* Hf8MnPd3 (#123): DFT (r2SCAN) nearest neighbours (Hf–Pd) 2.87 Å, nearest neighbours (Hf–Mn) 2.95 Å